{"compound": "a-In–Ga–Zn–O with cation ratio In:Ga:Zn = 1:1:4", "system": "Zn atom (neighbours O at 1.96, 1.97, 1.97 and 1.98 Å; H at 2.09 Å; nearest metal Zn at 2.96 Å; 2.09 Å from the defect) at interstitial H (charge 0; as H on metal; nearest metals Zn at 1.8 Å, Zn at 2.1 Å, Ga at 2.4 Å, Zn at 2.4 Å and Zn at 2.9 Å)", "method": "r²SCAN", "remark": "a learned potential made the glass; the isotropic part lacks core polarization; this form is never the stable one in HSE06", "isotropic ⁶⁷Zn hyperfine coupling [MHz]": -18.5, "principal ⁶⁷Zn hyperfine value (smallest in size) [MHz]": -13.8, "principal ⁶⁷Zn hyperfine value (middle in size) [MHz]": -20.6, "principal ⁶⁷Zn hyperfine value (largest in size) [MHz]": -21.1}
{"compound": "zinc-blende InSb", "space_group": "F-43m", "system": "Zn on In's site", "method": "HSE06 + a hydrogenic model with r2SCAN's band mass", "remark": "an unsure finite-size correction; spin-orbit coupling matters here, and is left out; this method missed its lab check", "transition level above valence band (0/-1) [eV]": 0.02, "transition level below conduction band (0/-1) [eV]": 0.35, "measured": "InSb (F-43m): defect level above the valence band 9.86 meV (for Zn, acceptor, In site), defect level above the valence band 8 meV (for Zn, acceptor)"}
{"compound": "clean Mo(110) surface", "system": "Cl atom (in Cl3Mo; bonded to Mo, and to 3 Mo of the surface) of the adsorbed product of the step MoCl4* → MoCl3* + Cl* (earlier: MoCl5 dissociates at its bond to Cl), adsorption density 0.89 nm⁻²", "method": "r2SCAN ΔSCF on r2SCAN+rVV10 geometries", "remark": "not checked against measurements; the product may have lower forms", "core-level Cl 2p3/2 binding-energy shift (relative to Cl bonded to H in gaseous HCl, after adding the adsorbate-free surface's work function) [eV]": -3.19, "initial-state part of the Cl 2p3/2 shift (relative to Cl bonded to H in gaseous HCl, after adding the adsorbate-free surface's work function) [eV]": 1.18, "final-state (screening) part of the Cl 2p3/2 shift (relative to Cl bonded to H in gaseous HCl, after adding the adsorbate-free surface's work function) [eV]": -4.37}
{"compound": "H-terminated Si(100)-(2×1), one H per surface dimer atom", "system": "reaction Si-H* + RuCpEt(CO)2 → Si-Et* + RuH(C5H5)(CO)2 (RuCpEt(CO)2 = dicarbonyl(cyclopentadienyl)(ethyl)ruthenium), surface cell area 1.18 nm², p = 10 Pa", "method": "transition-state theory on optB88-vdW//r2SCAN+rVV10", "remark": "r2SCAN+rVV10 missed its lab check on sticking probabilities; a lower path may exist; with estimated vibrations", "log10 of the rate constant of the reaction from the adsorbed state in s⁻¹ (250 °C)": -6.6}
{"compound": "ZrSi2-type Ge₂Hf", "system": "relaxed using the r2SCAN functional, c the shortest axis and b the longest", "method": "HSE06 + Boltzmann transport with a constant mean free path", "remark": "the same calculation in r2SCAN missed its lab check; so anisotropic that a polycrystal's value can lie far from the mean", "ordinary weak-field Hall coefficient at 295 K (negative if electron-like) (field along a) [×10⁻¹⁰ m³/C]": -27.8, "ordinary weak-field Hall coefficient at 295 K (negative if electron-like) (field along b) [×10⁻¹⁰ m³/C]": -8.39, "ordinary weak-field Hall coefficient at 295 K (negative if electron-like) (field along c) [×10⁻¹⁰ m³/C]": -28.4, "ordinary weak-field Hall coefficient at 295 K (negative if electron-like) (averaged over directions) [×10⁻¹⁰ m³/C]": -21.5}
{"compound": "monoclinic ordered Hf₀.₅Zr₀.₅O₂", "space_group": "Pc, No. 7", "system": "hafnium–oxygen divacancy, polar orthorhombic phase, Hf and Zr in alternate (001) planes, charge -3, spin 1/2, on the O site with 2 Hf and 1 Zr at a mean 2.11 Å, about C1 symmetry, nucleus: Hf with 7 O at 2.04 to 2.24 Å, 3.4 Å from the atom with the most spin", "method": "DD-PBE0 on HSE06 geometries", "remark": "hardly checked against measurements for such a metal; the isotropic part lacks core polarization", "isotropic ¹⁷⁷Hf hyperfine coupling a [MHz]": 9.60, "axial ¹⁷⁷Hf hyperfine coupling b (A∥ = a + 2b) [MHz]": -0.20}
{"compound": "gaseous VI4", "system": "name: vanadium tetraiodide", "method": "CCSD(T)//ωB97X-D3(BJ)", "remark": "not checked against measurements; a large triples correction; spin-contaminated; probably a little low, as the bonds to iodine come out too short", "anion vertical detachment energy [eV]": 3.89}
{"compound": "a-In–Ga–Zn–O with cation ratio In:Ga:Zn = 2:1:1", "system": "In atom (with a share of the trapped electrons; neighbours O at 2.12, 2.25, 2.26 and 2.30 Å; nearest metal Zn at 2.90 Å; 2.6 Å from the defect) at interstitial H (charge -1; as a hydroxyl; nearest metals In at 2.6 Å, Zn at 2.6 Å, In at 2.6 Å, In at 2.6 Å and Zn at 2.7 Å)", "method": "r²SCAN", "remark": "a learned potential made the glass; it may ionize in a larger cell; metals trap two of the electrons, and in HSE06 such forms are almost never as stable as charge +1", "gain of s electrons in the atom's sphere (relative to the same atom without the defect)": 0.18}